Relaxed structures from a DFT study of these cases:
- H2 adsorbed on amorphous WO3 with 4.1 OH per nm² (a model of tungsten's native oxide), carrying the product of Mo(C6H6)2 → Mo(C6H6)* + C6H6
- the reaction Mo(C6H6)* + H2 → Mo(H2)* + C6H6 on amorphous WO3 with 4.1 OH per nm² (a model of tungsten's native oxide), carrying the product of Mo(C6H6)2 → Mo(C6H6)* + C6H6
- the reaction Mo(C6H6)* + H2 → MoH(C6H6·H)* on amorphous WO3 with 4.1 OH per nm² (a model of tungsten's native oxide), carrying the product of Mo(C6H6)2 → Mo(C6H6)* + C6H6
- the reaction Mo(C6H6)* + H2 → MoH(C6H6)* + H* (with that H on an atom that held the fragment) on amorphous WO3 with 4.1 OH per nm² (a model of tungsten's native oxide), carrying the product of Mo(C6H6)2 → Mo(C6H6)* + C6H6

They can include metastable forms and reference structures, such as a clean host or a free molecule. Learned potentials proposed many of the starting structures, and made any amorphous part.

A slab (C6H12MoO75W24), relaxed in r2SCAN+rVV10 with the first 41 atoms held:
118
Lattice="13 0 0 -6.5 11.2583 0 0 0 30" pbc="T T F"
O 9.265 6.312 6
O 4.03 7.802 6.834
O 5.083 1.396 6.901
O 6.802 7.093 6.995
W 8.525 6.497 7.505
O 9.619 2.319 7.848
W 5.19 7.299 7.954
O -4.59 11.031 8.09
O 8.461 4.839 8.161
O -3.351 7.589 8.39
W 5.209 1.922 8.495
O -0.436 8.037 8.541
O 4.078 3.421 8.591
O 6.772 2.964 8.651
O 0 2.267 8.779
O 4.562 5.848 8.786
O 1.914 5.646 9.039
W 8.707 3.062 9.056
O 5.324 8.605 9.173
O 6.236 0.538 9.312
O -2.498 9.727 9.434
O 3.776 1.086 9.534
O 7.17 6.813 9.628
W -1.751 8.041 9.59
W 3.143 4.679 9.686
W -3.952 10.958 9.659
O -5.116 9.355 10.006
O -2.032 6.262 10.066
O 8.383 1.628 10.191
O 9.856 3.882 10.182
O 2.038 3.284 10.321
W 0.402 2.379 10.408
O 1.269 0.734 10.642
W 6.707 8.163 10.662
O -0.513 4.042 10.75
W 7.045 0.512 11.014
O 11.819 1.503 11.228
O 2.555 7.682 11.188
O 1.342 10.29 11.179
O 3.686 5.254 11.291
O -0.996 8.367 11.286
W -1.941 4.984 11.425
O 5.719 9.835 11.38
O 5.372 0.123 11.727
O 5.26 7.303 11.659
O -3.523 10.387 11.75
O 9.326 5.629 12.105
O 7.768 7.784 12.18
W 5.143 11.25 12.258
O -0.984 6.104 12.445
W 3.577 7.03 12.358
O 7.151 1.673 12.509
O 3.281 1.712 12.561
O 3.485 10.966 12.727
O 10.688 3.635 12.765
W 3.87 0.152 12.898
O 0.609 2.883 12.99
W -0.733 8.142 13.188
W 8.728 6.741 13.418
O 0.951 8.683 13.368
O 2.411 5.969 13.515
O -2.703 7.553 13.536
O 3.539 8.419 13.597
O -1.478 9.645 13.661
O 6.105 11.254 13.739
O 7.237 5.73 14.038
O 8.534 2.811 14.228
O 4.685 5.833 14.169
O 5.253 0.855 14.252
O 7.903 0.013 14.425
W 6.787 1.771 14.359
O -3.838 10.966 14.406
W 10.175 3.439 14.49
W 2.451 9.785 14.486
O 6.044 3.371 14.578
O 10.889 1.732 14.714
W 0.675 3.285 14.668
O -0.548 7.112 14.849
O 8.161 8.19 14.843
O 2.578 3.509 14.88
O -0.946 4.081 14.943
O 9.635 5.272 14.945
H -1.333 6.552 14.969
W 3.088 5.315 15.158
H 0.496 5.894 15.355
O 3.936 10.485 15.356
W 6.097 5.333 15.451
W -4.669 9.827 15.542
O 0.4 1.778 15.61
O 1.096 5.127 15.573
W 11.83 0.466 15.787
O 1.801 8.997 15.876
H 2.327 7.573 16.22
O 6.719 10.386 16.185
O 7.162 1.723 16.269
O 4.46 4.678 16.27
O 2.911 6.76 16.268
O 6.302 6.741 16.39
O 9.923 3.311 16.529
H 7.756 1.032 16.582
H 7.417 3.389 16.563
O 7.395 4.383 16.617
O -3.649 9.714 16.904
H 10.399 2.642 17.051
Mo 9.338 5.216 17.091
H -2.344 7.906 17.074
O 11.32 0.993 17.336
H -0.77 6.014 17.659
C -2.683 7.091 17.696
C -1.774 6.031 18.062
H -4.606 7.997 18.135
C -3.953 7.162 18.337
C -2.228 4.986 18.872
C 8.564 6.051 19.037
H -1.577 4.138 19.054
C 9.41 4.909 19.279
H 7.533 6.031 19.364
H 9.047 4.06 19.838

A slab (C6H14MoO75W24), relaxed in r2SCAN+rVV10 with the first 41 atoms held:
120
Lattice="13 0 0 -6.5 11.2583 0 0 0 30" pbc="T T F"
O 9.265 6.312 6
O 4.03 7.802 6.834
O 5.083 1.396 6.901
O 6.802 7.093 6.995
W 8.525 6.497 7.505
O 9.619 2.319 7.848
W 5.19 7.299 7.954
O -4.59 11.031 8.09
O 8.461 4.839 8.161
O -3.351 7.589 8.39
W 5.209 1.922 8.495
O -0.436 8.037 8.541
O 4.078 3.421 8.591
O 6.772 2.964 8.651
O 0 2.267 8.779
O 4.562 5.848 8.786
O 1.914 5.646 9.039
W 8.707 3.062 9.056
O 5.324 8.605 9.173
O 6.236 0.538 9.312
O -2.498 9.727 9.434
O 3.776 1.086 9.534
O 7.17 6.813 9.628
W -1.751 8.041 9.59
W 3.143 4.679 9.686
W -3.952 10.958 9.659
O -5.116 9.355 10.006
O -2.032 6.262 10.066
O 8.383 1.628 10.191
O 9.856 3.882 10.182
O 2.038 3.284 10.321
W 0.402 2.379 10.408
O 1.269 0.734 10.642
W 6.707 8.163 10.662
O -0.513 4.042 10.75
W 7.045 0.512 11.014
O 11.819 1.503 11.228
O 2.555 7.682 11.188
O 1.342 10.29 11.179
O 3.686 5.254 11.291
O -0.996 8.367 11.286
W -1.94 4.984 11.425
O 5.717 9.835 11.38
O 5.369 0.128 11.725
O 5.262 7.301 11.658
O -3.524 10.387 11.75
O 9.326 5.632 12.105
O 7.769 7.787 12.181
W 5.141 11.25 12.257
O -0.984 6.105 12.446
W 3.577 7.029 12.356
O 7.158 1.665 12.513
O 3.275 1.712 12.561
O 3.482 10.967 12.73
O 10.684 3.639 12.766
W 3.869 0.154 12.897
O 0.608 2.885 12.989
W -0.732 8.143 13.188
W 8.729 6.744 13.417
O 0.953 8.685 13.367
O 2.413 5.97 13.515
O -2.701 7.554 13.539
O 3.544 8.421 13.594
O -1.477 9.647 13.656
O 6.105 11.256 13.737
O 7.238 5.734 14.04
O 5.251 0.859 14.25
O 8.537 2.806 14.234
O 4.686 5.832 14.168
O 7.899 0.007 14.436
W 6.787 1.77 14.362
O -3.835 10.966 14.41
W 10.174 3.443 14.493
W 2.456 9.785 14.483
O 6.05 3.373 14.572
O 10.892 1.735 14.714
W 0.675 3.286 14.666
O 8.163 8.191 14.847
O 2.577 3.507 14.88
O -0.946 4.083 14.942
O 9.633 5.274 14.947
O -0.544 7.119 14.852
H -1.333 6.565 14.978
W 3.09 5.313 15.158
H 0.498 5.896 15.351
O 3.939 10.489 15.354
W 6.098 5.334 15.451
W -4.672 9.829 15.542
O 0.401 1.779 15.61
O 1.097 5.128 15.569
W 11.829 0.47 15.787
O 1.82 8.984 15.874
H 2.341 7.574 16.219
O 6.713 10.387 16.18
O 7.149 1.725 16.274
O 4.464 4.671 16.266
O 2.915 6.752 16.274
O 6.296 6.743 16.39
O 9.927 3.316 16.531
H 7.703 1.009 16.601
H 7.416 3.393 16.569
O 7.395 4.386 16.619
H -0.384 9.889 16.603
H -1.008 10.276 16.732
O -3.661 9.721 16.912
H 10.395 2.642 17.053
Mo 9.339 5.22 17.094
H -2.347 7.913 17.075
O 11.32 0.992 17.337
H -0.771 6.024 17.661
C -2.686 7.098 17.698
C -1.775 6.04 18.065
H -4.61 8.002 18.137
C -3.957 7.167 18.336
C -2.227 4.996 18.876
C 8.562 6.056 19.037
H -1.574 4.15 19.06
C 9.411 4.916 19.283
H 7.53 6.032 19.361
H 9.049 4.067 19.843

A slab (C6H14MoO75W24), relaxed in r2SCAN+rVV10 with the first 41 atoms held:
120
Lattice="13 0 0 -6.5 11.2583 0 0 0 30" pbc="T T F"
O 9.265 6.312 6
O 4.03 7.802 6.834
O 5.083 1.396 6.901
O 6.802 7.093 6.995
W 8.525 6.497 7.505
O 9.619 2.319 7.848
W 5.19 7.299 7.954
O -4.59 11.031 8.09
O 8.461 4.839 8.161
O -3.351 7.589 8.39
W 5.209 1.922 8.495
O -0.436 8.037 8.541
O 4.078 3.421 8.591
O 6.772 2.964 8.651
O 0 2.267 8.779
O 4.562 5.848 8.786
O 1.914 5.646 9.039
W 8.707 3.062 9.056
O 5.324 8.605 9.173
O 6.236 0.538 9.312
O -2.498 9.727 9.434
O 3.776 1.086 9.534
O 7.17 6.813 9.628
W -1.751 8.041 9.59
W 3.143 4.679 9.686
W -3.952 10.958 9.659
O -5.116 9.355 10.006
O -2.032 6.262 10.066
O 8.383 1.628 10.191
O 9.856 3.882 10.182
O 2.038 3.284 10.321
W 0.402 2.379 10.408
O 1.269 0.734 10.642
W 6.707 8.163 10.662
O -0.513 4.042 10.75
W 7.045 0.512 11.014
O 11.819 1.503 11.228
O 2.555 7.682 11.188
O 1.342 10.29 11.179
O 3.686 5.254 11.291
O -0.996 8.367 11.286
W -1.943 4.982 11.423
O 5.731 9.837 11.399
O 5.367 0.137 11.732
O 5.267 7.301 11.66
O -3.526 10.39 11.771
O 9.332 5.611 12.103
O 7.79 7.781 12.146
W 5.153 11.255 12.269
O -0.99 6.107 12.447
W 3.58 7.026 12.353
O 7.172 1.656 12.52
O 3.269 1.693 12.625
O 3.496 10.965 12.74
O 10.712 3.619 12.764
W 3.88 0.133 12.927
O 0.622 2.882 12.985
W -0.729 8.129 13.192
W 8.712 6.739 13.397
O 0.956 8.656 13.37
O 2.417 5.97 13.511
O -2.72 7.553 13.565
O 3.554 8.415 13.599
O -1.462 9.639 13.661
O 12.607 0.018 13.756
O 7.231 5.734 14.014
O 4.693 5.802 14.148
O 8.558 2.806 14.224
O 5.283 0.849 14.265
W 6.82 1.755 14.376
O 1.421 11.251 14.43
W 10.188 3.462 14.489
W 2.485 9.778 14.498
O -3.768 10.92 14.485
O 6.08 3.359 14.614
W 0.692 3.288 14.661
O 8.048 8.214 14.749
O 10.882 1.747 14.763
O 2.594 3.502 14.895
O -0.93 4.076 14.943
O 9.654 5.257 14.939
O -0.544 7.106 14.859
H -1.345 6.577 15.014
W 3.108 5.311 15.148
H 0.506 5.908 15.294
O 3.957 10.487 15.376
O 1.107 5.142 15.535
W 6.111 5.312 15.453
O 0.411 1.791 15.618
W -4.667 9.773 15.563
W 11.848 0.482 15.814
O 1.83 8.976 15.88
H 2.36 7.565 16.218
O 6.759 10.414 16.215
O 7.22 1.698 16.275
O 4.483 4.668 16.267
O 2.937 6.745 16.272
O 6.278 6.749 16.363
H 7.573 3.49 16.526
H -3.995 6.973 16.548
H 7.789 0.982 16.574
O 9.93 3.378 16.555
O 7.5 4.472 16.576
H 8.311 6.709 16.948
O -3.676 9.431 16.917
H 10.366 2.666 17.053
Mo 9.522 5.318 17.132
O 11.342 1.009 17.366
H -0.45 5.642 17.351
H -1.76 7.809 17.415
C -1.39 5.71 17.878
C -2.116 6.929 17.932
H -1.387 3.661 18.527
C -1.89 4.618 18.627
C -3.278 7.007 18.75
H -3.842 7.931 18.719
C 9.827 4.635 19.238
C 9.111 5.857 19.299
H 9.415 3.737 19.677
H 8.162 5.923 19.81

A slab (C6H12MoO75W24, net moment 2 μB), relaxed in r2SCAN+rVV10 with the first 41 atoms held:
118
Lattice="13 0 0 -6.5 11.2583 0 0 0 30" pbc="T T F"
O 9.265 6.312 6
O 4.03 7.802 6.834
O 5.083 1.396 6.901
O 6.802 7.093 6.995
W 8.525 6.497 7.505
O 9.619 2.319 7.848
W 5.19 7.299 7.954
O -4.59 11.031 8.09
O 8.461 4.839 8.161
O -3.351 7.589 8.39
W 5.209 1.922 8.495
O -0.436 8.037 8.541
O 4.078 3.421 8.591
O 6.772 2.964 8.651
O 0 2.267 8.779
O 4.562 5.848 8.786
O 1.914 5.646 9.039
W 8.707 3.062 9.056
O 5.324 8.605 9.173
O 6.236 0.538 9.312
O -2.498 9.727 9.434
O 3.776 1.086 9.534
O 7.17 6.813 9.628
W -1.751 8.041 9.59
W 3.143 4.679 9.686
W -3.952 10.958 9.659
O -5.116 9.355 10.006
O -2.032 6.262 10.066
O 8.383 1.628 10.191
O 9.856 3.882 10.182
O 2.038 3.284 10.321
W 0.402 2.379 10.408
O 1.269 0.734 10.642
W 6.707 8.163 10.662
O -0.513 4.042 10.75
W 7.045 0.512 11.014
O 11.819 1.503 11.228
O 2.555 7.682 11.188
O 1.342 10.29 11.179
O 3.686 5.254 11.291
O -0.996 8.367 11.286
W -1.941 4.984 11.425
O 5.72 9.835 11.381
O 5.371 0.124 11.728
O 5.261 7.303 11.659
O -3.524 10.385 11.751
O 9.328 5.622 12.108
O 7.77 7.781 12.18
W 5.144 11.25 12.258
O -0.983 6.105 12.444
W 3.577 7.029 12.357
O 7.152 1.672 12.51
O 3.278 1.707 12.571
O 3.485 10.965 12.727
O 10.699 3.633 12.767
W 3.87 0.147 12.901
O 0.61 2.891 12.991
W -0.731 8.141 13.188
W 8.729 6.741 13.418
O 0.953 8.681 13.367
O 2.415 5.969 13.517
O -2.704 7.556 13.528
O 3.541 8.419 13.597
O -1.475 9.645 13.663
O 6.106 11.255 13.739
O 7.24 5.729 14.042
O 8.538 2.816 14.221
O 4.689 5.834 14.173
O 5.256 0.855 14.255
O 7.905 0.014 14.427
W 6.788 1.768 14.359
O -3.83 10.956 14.414
W 10.178 3.435 14.49
W 2.456 9.786 14.487
O 6.048 3.369 14.578
O 10.889 1.729 14.712
W 0.678 3.287 14.669
O -0.551 7.11 14.848
O 8.164 8.182 14.848
O 2.58 3.51 14.886
O 9.641 5.27 14.945
O -0.945 4.078 14.954
H -1.335 6.547 14.963
W 3.091 5.317 15.161
H 0.497 5.898 15.352
O 3.939 10.486 15.358
W 6.1 5.331 15.454
W -4.661 9.818 15.549
O 0.404 1.777 15.606
O 1.098 5.131 15.572
W 11.839 0.464 15.788
O 1.807 8.995 15.876
H 2.333 7.577 16.22
O 6.726 10.382 16.184
O 7.171 1.725 16.269
O 4.464 4.678 16.273
O 2.914 6.761 16.272
O 6.306 6.738 16.395
O 9.919 3.301 16.529
H 7.768 1.037 16.58
H 7.422 3.385 16.562
O 7.4 4.379 16.618
O -3.645 9.701 16.915
H 10.404 2.636 17.048
Mo 9.343 5.206 17.093
H -2.33 7.889 17.083
O 11.334 0.998 17.336
H -0.763 5.988 17.659
C -2.671 7.075 17.706
C -1.765 6.011 18.069
H -4.589 7.988 18.15
C -3.94 7.148 18.347
C -2.223 4.966 18.875
C 8.573 6.037 19.043
H -1.575 4.115 19.054
C 9.416 4.892 19.281
H 7.54 6.017 19.365
H 9.049 4.04 19.834

A slab (C6H14MoO75W24, net moment 2 μB), relaxed in r2SCAN+rVV10 with the first 41 atoms held:
120
Lattice="13 0 0 -6.5 11.2583 0 0 0 30" pbc="T T F"
O 9.265 6.312 6
O 4.03 7.802 6.834
O 5.083 1.396 6.901
O 6.802 7.093 6.995
W 8.525 6.497 7.505
O 9.619 2.319 7.848
W 5.19 7.299 7.954
O -4.59 11.031 8.09
O 8.461 4.839 8.161
O -3.351 7.589 8.39
W 5.209 1.922 8.495
O -0.436 8.037 8.541
O 4.078 3.421 8.591
O 6.772 2.964 8.651
O 0 2.267 8.779
O 4.562 5.848 8.786
O 1.914 5.646 9.039
W 8.707 3.062 9.056
O 5.324 8.605 9.173
O 6.236 0.538 9.312
O -2.498 9.727 9.434
O 3.776 1.086 9.534
O 7.17 6.813 9.628
W -1.751 8.041 9.59
W 3.143 4.679 9.686
W -3.952 10.958 9.659
O -5.116 9.355 10.006
O -2.032 6.262 10.066
O 8.383 1.628 10.191
O 9.856 3.882 10.182
O 2.038 3.284 10.321
W 0.402 2.379 10.408
O 1.269 0.734 10.642
W 6.707 8.163 10.662
O -0.513 4.042 10.75
W 7.045 0.512 11.014
O 11.819 1.503 11.228
O 2.555 7.682 11.188
O 1.342 10.29 11.179
O 3.686 5.254 11.291
O -0.996 8.367 11.286
W -1.941 4.984 11.424
O 5.72 9.836 11.38
O 5.371 0.123 11.728
O 5.261 7.303 11.658
O -3.524 10.385 11.75
O 9.327 5.622 12.108
O 7.769 7.781 12.18
W 5.143 11.25 12.258
O -0.983 6.104 12.444
W 3.577 7.029 12.356
O 7.151 1.672 12.509
O 3.278 1.707 12.57
O 3.485 10.964 12.726
O 10.698 3.632 12.765
W 3.87 0.147 12.9
O 0.613 2.891 12.991
W -0.732 8.141 13.188
W 8.729 6.74 13.417
O 0.953 8.681 13.368
O 2.415 5.968 13.517
O -2.704 7.555 13.528
O 3.54 8.418 13.598
O -1.475 9.645 13.663
O 6.106 11.256 13.739
O 7.239 5.728 14.042
O 8.537 2.815 14.221
O 4.689 5.833 14.172
O 5.255 0.854 14.256
O 7.905 0.014 14.426
W 6.788 1.767 14.359
O -3.83 10.955 14.413
W 10.178 3.434 14.488
W 2.455 9.784 14.487
O 6.047 3.369 14.579
O 10.888 1.728 14.711
W 0.679 3.287 14.67
O -0.552 7.11 14.848
O 8.165 8.182 14.849
O 2.581 3.51 14.888
O 9.641 5.269 14.944
O -0.945 4.077 14.953
H -1.336 6.547 14.963
W 3.091 5.317 15.161
H 0.497 5.897 15.352
O 3.939 10.485 15.359
W 6.1 5.331 15.454
W -4.661 9.818 15.55
O 0.404 1.778 15.607
O 1.097 5.131 15.572
W 11.838 0.463 15.788
O 1.804 8.995 15.877
H 2.331 7.576 16.22
O 6.726 10.382 16.185
O 7.17 1.724 16.269
O 4.464 4.678 16.273
O 2.914 6.762 16.272
O 6.308 6.738 16.394
O 9.919 3.3 16.527
H 7.767 1.035 16.579
H 7.421 3.385 16.562
O 7.399 4.379 16.618
O -3.645 9.702 16.916
H 10.404 2.635 17.046
Mo 9.344 5.205 17.091
H -2.327 7.888 17.078
O 11.333 0.999 17.336
H -0.76 5.988 17.654
C -2.667 7.075 17.701
C -1.763 6.008 18.061
H -4.583 7.99 18.147
C -3.936 7.149 18.344
C -2.219 4.966 18.871
C 8.578 6.039 19.041
H -1.571 4.115 19.051
C 9.421 4.894 19.281
H 7.546 6.02 19.368
H 9.055 4.045 19.839
H -2.27 7.689 21.008
H -1.647 7.4 21.287

A slab (C6H14MoO75W24, net moment 2 μB), relaxed in r2SCAN+rVV10 with the first 41 atoms held:
120
Lattice="13 0 0 -6.5 11.2583 0 0 0 30" pbc="T T F"
O 9.265 6.312 6
O 4.03 7.802 6.834
O 5.083 1.396 6.901
O 6.802 7.093 6.995
W 8.525 6.497 7.505
O 9.619 2.319 7.848
W 5.19 7.299 7.954
O -4.59 11.031 8.09
O 8.461 4.839 8.161
O -3.351 7.589 8.39
W 5.209 1.922 8.495
O -0.436 8.037 8.541
O 4.078 3.421 8.591
O 6.772 2.964 8.651
O 0 2.267 8.779
O 4.562 5.848 8.786
O 1.914 5.646 9.039
W 8.707 3.062 9.056
O 5.324 8.605 9.173
O 6.236 0.538 9.312
O -2.498 9.727 9.434
O 3.776 1.086 9.534
O 7.17 6.813 9.628
W -1.751 8.041 9.59
W 3.143 4.679 9.686
W -3.952 10.958 9.659
O -5.116 9.355 10.006
O -2.032 6.262 10.066
O 8.383 1.628 10.191
O 9.856 3.882 10.182
O 2.038 3.284 10.321
W 0.402 2.379 10.408
O 1.269 0.734 10.642
W 6.707 8.163 10.662
O -0.513 4.042 10.75
W 7.045 0.512 11.014
O 11.819 1.503 11.228
O 2.555 7.682 11.188
O 1.342 10.29 11.179
O 3.686 5.254 11.291
O -0.996 8.367 11.286
W -1.94 4.984 11.425
O 5.718 9.834 11.383
O 5.37 0.125 11.727
O 5.261 7.302 11.66
O -3.524 10.384 11.751
O 9.327 5.623 12.108
O 7.769 7.782 12.179
W 5.141 11.251 12.257
O -0.982 6.104 12.444
W 3.577 7.031 12.357
O 7.154 1.667 12.512
O 3.276 1.706 12.571
O 3.482 10.968 12.729
O 10.698 3.634 12.768
W 3.87 0.146 12.9
O 0.609 2.893 12.991
W -0.73 8.142 13.187
W 8.729 6.741 13.416
O 0.954 8.682 13.364
O 2.414 5.971 13.517
O -2.703 7.556 13.527
O 3.543 8.424 13.595
O 12.602 0.001 13.74
O -1.474 9.646 13.663
O 7.239 5.732 14.042
O 8.536 2.817 14.221
O 4.687 5.836 14.172
O 5.255 0.855 14.256
O 7.904 0.013 14.435
W 6.785 1.773 14.36
O -3.829 10.954 14.413
W 10.176 3.436 14.49
W 2.457 9.788 14.487
O 6.043 3.374 14.565
O 10.885 1.73 14.717
W 0.677 3.289 14.669
O -0.55 7.111 14.848
O 2.58 3.511 14.886
O 9.639 5.27 14.945
O 8.168 8.181 14.851
O -0.946 4.077 14.956
H -1.335 6.548 14.962
W 3.09 5.317 15.161
H 0.497 5.9 15.351
O 3.938 10.485 15.362
W 6.099 5.336 15.453
O 0.404 1.777 15.604
O 1.097 5.133 15.57
W -4.659 9.817 15.551
W 11.84 0.465 15.788
O 1.802 8.983 15.867
H 2.334 7.575 16.216
O 6.726 10.381 16.179
O 7.161 1.74 16.268
O 4.465 4.676 16.27
O 2.915 6.759 16.275
O 6.302 6.744 16.392
O 9.914 3.3 16.53
H 7.752 1.059 16.609
H 7.411 3.385 16.561
O 7.394 4.381 16.615
O -3.646 9.705 16.919
H 10.408 2.641 17.047
Mo 9.338 5.207 17.093
H -2.335 7.89 17.08
O 11.342 0.999 17.34
H -0.768 5.99 17.663
C -2.677 7.076 17.702
H 1.957 10.777 17.859
H 9.007 0.005 17.989
C -1.771 6.012 18.068
H -4.594 7.992 18.146
C -3.947 7.151 18.343
C -2.23 4.968 18.876
C 8.566 6.042 19.041
H -1.582 4.118 19.058
C 9.407 4.896 19.281
H 7.534 6.024 19.365
H 9.04 4.047 19.838

A slab (C6H12MoO75W24), relaxed in r2SCAN+rVV10 with the first 41 atoms held:
118
Lattice="13 0 0 -6.5 11.2583 0 0 0 30" pbc="T T F"
O 9.265 6.312 6
O 4.03 7.802 6.834
O 5.082 1.396 6.901
O 6.802 7.093 6.996
W 8.525 6.497 7.505
O 9.619 2.319 7.848
W 5.19 7.299 7.954
O -4.59 11.031 8.09
O 8.461 4.839 8.161
O -3.351 7.589 8.39
W 5.209 1.922 8.495
O -0.436 8.037 8.542
O 4.078 3.421 8.591
O 6.772 2.964 8.651
O 0 2.267 8.779
O 4.562 5.848 8.786
O 1.914 5.646 9.039
W 8.707 3.062 9.056
O 5.324 8.605 9.173
O 6.236 0.538 9.312
O -2.498 9.728 9.434
O 3.776 1.086 9.534
O 7.17 6.813 9.628
W -1.751 8.041 9.59
W 3.144 4.679 9.686
W -3.952 10.958 9.659
O -5.116 9.355 10.006
O -2.032 6.262 10.066
O 8.383 1.628 10.191
O 9.856 3.882 10.182
O 2.038 3.284 10.321
W 0.402 2.379 10.408
O 1.269 0.734 10.642
W 6.707 8.163 10.662
O -0.513 4.042 10.75
W 7.045 0.512 11.014
O 11.819 1.503 11.228
O 2.555 7.682 11.188
O 1.342 10.29 11.179
O 3.686 5.254 11.292
O -0.996 8.367 11.286
O 5.664 9.845 11.31
W -1.921 4.939 11.459
O 5.373 0.166 11.737
O 5.251 7.295 11.656
O -3.51 10.407 11.768
O 9.231 5.714 12.055
O 7.71 7.876 12.205
W 5.108 11.234 12.233
O -0.994 6.104 12.438
W 3.578 7.039 12.365
O 3.257 1.741 12.549
O 7.205 1.666 12.52
O 3.454 10.936 12.717
O 10.641 3.795 12.818
W 3.866 0.193 12.905
O 0.579 2.898 12.959
W -0.844 8.195 13.184
O -2.705 7.737 13.317
W 8.743 6.78 13.374
O 0.969 8.74 13.377
O 2.392 5.965 13.504
O 3.551 8.424 13.599
O -1.411 9.753 13.732
O 6.135 11.161 13.672
O 4.654 5.851 14.146
O 7.215 5.889 14.054
O 5.245 0.955 14.238
W 6.773 1.863 14.338
O 8.565 2.878 14.291
W 2.269 9.715 14.384
O -3.816 11.024 14.433
O 7.906 0.029 14.462
O 6.076 3.471 14.456
O 10.949 1.691 14.575
W 0.682 3.244 14.648
W 10.136 3.566 14.708
O 2.564 3.485 14.849
O 9.658 5.519 14.759
O -0.595 7.138 14.823
H -1.359 6.546 14.921
O -4.703 8.233 14.883
O -0.974 4.002 15.021
W 3.075 5.304 15.142
H 0.48 5.866 15.319
O 3.939 10.421 15.315
W 6.086 5.445 15.438
O 0.43 1.724 15.531
O 1.072 5.101 15.545
W -4.678 9.89 15.546
W 11.714 0.402 15.62
O 1.804 9.002 15.884
O 6.657 10.402 16.102
O 7.089 1.781 16.246
O 4.458 4.661 16.222
H 2.332 7.573 16.202
O 2.886 6.739 16.258
O 6.162 6.859 16.378
H 7.676 1.095 16.581
O 9.854 3.032 16.609
H 7.333 3.457 16.586
O 7.404 4.445 16.571
H -2.493 7.926 16.734
Mo 9.491 5.057 16.818
O -3.735 9.835 16.962
H 10.441 2.388 17.075
O 11.322 0.986 17.199
H -0.72 6.312 17.34
C -2.724 7.108 17.401
C -1.716 6.199 17.749
H 8.165 7.665 17.653
C 8.934 6.949 17.888
C -2.064 5.026 18.464
H -1.329 4.251 18.633
C 8.685 5.922 18.842
C 9.642 4.951 19.114
H 7.686 5.817 19.248
H 9.404 4.104 19.743

A slab (C6H14MoO75W24, net moment 2 μB), relaxed in r2SCAN+rVV10 with the first 41 atoms held:
120
Lattice="13 0 0 -6.5 11.2583 0 0 0 30" pbc="T T F"
O 9.265 6.312 6
O 4.03 7.802 6.834
O 5.083 1.396 6.901
O 6.802 7.093 6.995
W 8.525 6.497 7.505
O 9.619 2.319 7.848
W 5.19 7.299 7.954
O -4.59 11.031 8.09
O 8.461 4.839 8.161
O -3.351 7.589 8.39
W 5.209 1.922 8.495
O -0.436 8.037 8.541
O 4.078 3.421 8.591
O 6.772 2.964 8.651
O 0 2.267 8.779
O 4.562 5.848 8.786
O 1.914 5.646 9.039
W 8.707 3.062 9.056
O 5.324 8.605 9.173
O 6.236 0.538 9.312
O -2.498 9.727 9.434
O 3.776 1.086 9.534
O 7.17 6.813 9.628
W -1.751 8.041 9.59
W 3.143 4.679 9.686
W -3.952 10.958 9.659
O -5.116 9.355 10.006
O -2.032 6.262 10.066
O 8.383 1.628 10.191
O 9.856 3.882 10.182
O 2.038 3.284 10.321
W 0.402 2.379 10.408
O 1.269 0.734 10.642
W 6.707 8.163 10.662
O -0.513 4.042 10.75
W 7.045 0.512 11.014
O 11.819 1.503 11.228
O 2.555 7.682 11.188
O 1.342 10.29 11.179
O 3.686 5.254 11.291
O -0.996 8.367 11.286
W -1.94 4.984 11.424
O 5.718 9.836 11.381
O 5.37 0.125 11.727
O 5.261 7.303 11.659
O -3.524 10.385 11.751
O 9.327 5.623 12.107
O 7.77 7.782 12.179
W 5.142 11.251 12.259
O -0.982 6.105 12.444
W 3.577 7.031 12.357
O 7.155 1.667 12.512
O 3.276 1.707 12.571
O 3.484 10.966 12.73
O 10.698 3.633 12.767
W 3.87 0.147 12.9
O 0.608 2.891 12.989
W -0.731 8.142 13.187
W 8.729 6.741 13.417
O 0.953 8.683 13.366
O 2.413 5.97 13.516
O -2.703 7.556 13.528
O 3.541 8.422 13.596
O -1.474 9.645 13.663
O 6.106 11.255 13.74
O 7.239 5.732 14.041
O 8.536 2.816 14.222
O 4.686 5.836 14.17
O 5.255 0.855 14.257
O 7.904 0.013 14.436
W 6.785 1.772 14.36
O -3.83 10.955 14.414
W 10.178 3.433 14.489
W 2.456 9.788 14.49
O 6.044 3.374 14.564
O 10.888 1.727 14.71
W 0.677 3.286 14.668
O -0.55 7.11 14.848
O 8.166 8.181 14.848
O 2.58 3.509 14.884
O 9.639 5.268 14.944
O -0.947 4.074 14.956
H -1.335 6.548 14.962
W 3.09 5.316 15.158
H 0.496 5.897 15.349
O 3.938 10.485 15.364
W 6.098 5.336 15.452
W -4.66 9.817 15.55
O 0.407 1.775 15.603
O 1.097 5.13 15.568
W 11.841 0.464 15.787
O 1.805 8.984 15.871
H 2.334 7.574 16.217
O 6.727 10.38 16.183
O 7.16 1.742 16.268
O 4.464 4.675 16.268
O 2.913 6.756 16.274
O 6.299 6.745 16.39
O 9.913 3.297 16.529
H 7.759 1.068 16.607
H 7.409 3.385 16.56
O 7.394 4.381 16.614
O -3.645 9.702 16.917
H 10.41 2.64 17.047
Mo 9.339 5.204 17.091
H -2.334 7.886 17.081
O 11.344 1.005 17.336
H -0.768 5.985 17.661
C -2.676 7.073 17.703
H 1.977 10.888 17.933
H 9.058 0.091 18.006
C -1.771 6.008 18.068
H -4.594 7.987 18.143
C -3.947 7.146 18.342
C -2.231 4.963 18.875
C 8.565 6.036 19.039
H -1.583 4.112 19.055
C 9.407 4.891 19.28
H 7.532 6.016 19.36
H 9.04 4.041 19.835
